Computed values

SCAN+rVV10 predicts that Cr2MoCo5 (Cmmm) (remark: doubtful: it includes the strain energy of another functional's geometry) has an E_mix (ref. Cr3Co5 and Mo3Co5, both Cmmm) of 85.65 meV per atom.
WC predicts that Mg2HfZrRh2Ga2 (P-4m2) (remark: doubtful: it includes the strain energy of another functional's geometry) has an E_mix (ref. MgHfRhGa and MgZrRhGa, both F-43m) of -0.146 meV per atom.
rMS-RPBEl predicts that a neutral Ga vacancy (VGa) in AgGaAl5 (P4/mmm) (28-atom supercell, referenced to the pure elements) (remark: doubtful) has a formation enthalpy of 0.95 eV.
DFT-HSE06 predicts that a neutral Hf vacancy (VHf) in HfZr2N (Immm) (periodic cell with 36 atoms) has a DOS within ~0.4 eV of EF of 0.474 states/eV per atom.